DFT results

[r²SCAN+rVV10] H2S on fluorinated wurtzite ZnO(0001) (5.6 bridging F/nm²), undissociated, 0.92 molecules/nm² (remark: the slab has an unscreened polarization field; at best metastable, as a reacted form is lower in r2SCAN+rVV10): min. d(S–Zn), adsorbate S to surface Zn = 2.46 Å, min. d(H···F), H-bond with the adsorbed molecule's S-H as the donor = 2.10 Å, largest-magnitude change in S-H bond length on adsorption (signed) = 0.014 Å